According to DFT (r2SCAN), the 99Ru Mössbauer spectrum of Sr2Ru5Ga9 (I4/mmm) has a mean isomer shift δ with respect to metallic ruthenium of -0.58 mm/s.